Computed values

crystal  theory  Zr-F internuclear distance to the outgoing ligand in the undissociated reactant [Å]  sum of Wiberg-Mayer bond orders to the leaving ligand  relaxed bond force constant k_relaxed for the bond that dissociates [N/m]  total Bader charge of the departing ligand in the reactant complex [e]  ΔE_elec for dissociation into unrelaxed fragments [kJ mol⁻¹]
the gas-phase reaction ZrFCl3 → ZrCl3 + F  PBE0-D3(BJ)  1.873  0.90  425  -0.67  646